Calculated properties

According to optB88-vdW//r2SCAN+rVV10, Mo(CO)6 adsorbed on a full inhibitor layer of aniline (bound by aniline → C6H6N* + ½ H2; 2.7 per nm²) on clean (110) facet of W (1.48 nm² periodic slab model) (remark: not checked against measurements) has an adsorption energy for molecular (undissociated) adsorption, negative if favorable of -0.71 eV.